DFT results

Na<sub>2</sub>BaSiSe<sub>4</sub> [I-42m]; PBEsol+D3; formation enthalpy: -1.26 eV/atom
Fe<sub>3</sub>GaCd<sub>2</sub> [P4/mmm]; HSE06 hybrid DFT (remark: doubtful: the cells may differ in a second way, such as a distortion that only some of them made, so their differences needn't come from the stated change); magnetization M: 1.42 Bohr magnetons per atom
Mg<sub>2</sub>CuAl [P6<sub>3</sub>/mmc]; DFT-LDA; average volume per atom: 16.7 Å³/atom
CrBi<sub>4</sub>Te<sub>7</sub> [C2/m], (010)-plane biaxial strain: -1.6%; GGA-PBEsol; average volume per atom: 31.3 Å³/atom
ordered Al<sub>0.25</sub>In<sub>0.75</sub>N [Amm2]; TPSSh; theoretical minimum direct band gap: 1.045 eV
ZnGaAlS<sub>4</sub> [I-4], at a pressure of 0.5 GPa; CHGNet 0.3.0 (machine-learned potential); average volume per atom: 21.4 Å³/atom
Ag<sub>2</sub>HfSSe<sub>2</sub> [C2/m]; r2SCAN meta-GGA; average Ag-site bond length (7 nearest neighbors): 2.871 angstrom
MgAlSc<sub>8</sub>Cd<sub>2</sub>Zn<sub>4</sub> [P2/m]; N12; D(E) averaged from about 0.4 eV below to about 0.4 eV above E<sub>F</sub>: 0.888 states/eV per atom
Cu<sub>2</sub>Al<sub>3</sub> [I4/mmm]; MACE-MPA-0 (machine-learned potential); formation enthalpy: -0.12 eV/atom
Ta4InGa [C2/m], -1% biaxial strain in the (001) plane; GGA-PBEsol; theoretical energy band gap: 0.00 eV
ordered Ga<sub>0.5</sub>Al<sub>0.5</sub>Sb [Pmm2]; PET-OMAD-S+D3(BJ) (machine-learned potential); shear modulus (VRH average): 27.91 GPa; Hill Young's modulus E<sub>H</sub>: 71.57 GPa; ω<sub>max</sub>(Γ) of the simulation cell: 347.1 cm-1; total energy minus that of the P-4m2 configuration in which 22% of pairs are unlike: 1.267 meV per atom; Voigt-Reuss-Hill Poisson ratio ν<sub>VRH</sub>: 0.282; H<sub>V</sub> (empirical estimate): 4.215 GPa [observed: Ga0.5Al0.5Sb (alloy, F-43m): Knoop hardness = 335 kgf/mm², or 3.29 GPa (polycrystal)]
Ti2OF5 [Imm2]; BEEF-vdW; theoretical energy band gap: 0.00 eV
Ga<sub>2</sub>SSe<sub>2</sub> [Cc]; GGA-PBEsol; static ε<sub>r</sub>: 11.5
Sr<sub>2</sub>RuAuZn<sub>6</sub> [C2/m]; r2SCAN meta-GGA; D(E) averaged from about 0.2 eV below to about 0.2 eV above E<sub>F</sub>: 0.340 states/eV per atom
LiRuO<sub>3</sub> [R-3m]; r2SCAN meta-GGA; volumetric mass density: 4.302 g/cm^3; mean distance to the closest neighbouring atom: 1.959 angstrom; a: 5.306 angstrom; cell parameter along the c axis: 14.82 angstrom; average Li-site bond length (9 nearest neighbors): 2.588 angstrom
TiV<sub>2</sub>W [Immm]; MACE-MPA-0 (machine-learned potential); average volume per atom: 14.9 Å³/atom